We ran r2SCAN on an O atom (bonded to 2 In and 2 Ga; 3.28 Å from the defect) at an O vacancy (charge 0; the missing O was bonded to 3 Ga; nearest metals Ga at 1.5 Å, Ga at 1.7 Å, Ga at 2.5 Å, Ga at 3.3 Å and Ga at 3.5 Å) in amorphous In-Ga-Zn oxide (In:Ga:Zn = 1:4:1) (remark: such values missed their lab check; a learned potential made the glass) and found that its ¹⁷O quadrupole coupling constant (C_Q) is 3.27 MHz and its quadrupolar asymmetry parameter η$_Q$ is 0.45.

We ran HSE06 on a vacant carbon site complexed with interstitial hydrogen in 4H-SiC (No. 186) (at the h site of C, total magnetic moment 1 μ_B for q = +2 and 0 μ_B for q = +1, metastable configuration for q = +1) (remark: one charge is never the lowest (negative U); such energies were too low in their lab check) and found that its vertical luminescence energy for conduction-band electron capture, initial defect charge +2 is 1.67 eV, its E$_{abs}$ for electron photoemission to the conduction band from q = +1 (vertical) is 3.02 eV, its photon energy of vertical emission on hole capture at charge +1, if radiative is 0.12 eV and its E$_{opt}$ (vertical), hole photoionization to the valence band from charge +2 is 1.47 eV.